Computed values

When a slab model of the (110) surface of Au2ScMg (about 9 Å thick, with zinc in place of the outermost gold) is calculated with PBEsol, the computed band gap is 0.00 eV.
We ran PBEsol on Cs2BiF6 [P-3m1] and found that its C44 is 10.40 GPa, its isotropic Poisson ratio (VRH) is 0.305, its vL (polycrystal) is 2.499 km/s, its transverse sound velocity vt of the polycrystalline aggregate is 1.323 km/s and its Debye temperature from elastic constants is 161.4 K.
We ran r²SCAN+SOC on the Mo2Zr2C3 (11-20) surface [R3m, no. 160] (7.9 Å thick film) (remark: doubtful: it includes the strain energy of another functional's geometry) and found that its surface formation energy is 2.55 J/m^2.
When a neutral Pb interstitial in MgPb3SnS5 [Cm] (30-atom cell) is calculated with SCAN0, the computed largest eigenvalue gap in the neighborhood of the Fermi level is 1.403 eV and the computed E_gap (HOMO-LUMO) is 1.403 eV.